Calculated properties

Crystal & Space group & Method & Result \\
\hline
Rb$_2$LiVS$_4$ & #70 & HSE06 & calculated maximum bandgap in the neighbourhood of the Fermi energy 2.684 eV; calculated E$_{LUMO}$ − E$_{HOMO}$ 2.684 eV \\
Co2Pt2Ni3 & C2/m & PBEsol & unit-cell edge length a 4.508 angstrom; cell parameter along the b axis 2.607 angstrom; c 14.48 angstrom; theoretical density 13.43 g/cm^3; average nearest-neighbour interatomic distance 2.487 angstrom; mean Co–neighbor distance (12 nearest neighbors) 2.570 angstrom \\